When TaW6 in C2/m, No. 12 is calculated with r2SCAN meta-GGA, the mean distance d_avg of the 8 nearest atoms from the Ta site is 2.776 Å.
When V8CrTa in C2/m is calculated with r2SCAN meta-GGA, the mean distance d_avg of the 8 nearest atoms from the Ta site is 2.642 Å.